Mg5Bi in P-62m, (10-10) surface, 19.2 Å film; HSE06; calculated band gap: 0.00 eV